compound, space group, system, theory, calculated E_g^dir [eV]
(100) GeSi3 surface, "C2/m, #12", "film thickness: 18.9 Å, termination: H", LDA, 0.718